Simulation summary

With DFT (PBEsol), we obtain for ordered Ba$_{0.5}$Sr$_{0.5}$ZrO$_{3}$ [No. 123] an electron effective mass of 0.49 electron masses.
With DFT (PBEsol), we obtain for chalcopyrite magnesium germanium arsenide an electron effective mass of 0.07 electron masses.
With WC, we obtain for ScGaO$_{3}$ [No. 194] an electron effective mass of 0.36 electron masses.
With DFT (PBEsol), we obtain for NbN [I41md] (remark: doubtful: the gap is so narrow that the bands may be inverted) an electron effective mass of 0.47 electron masses.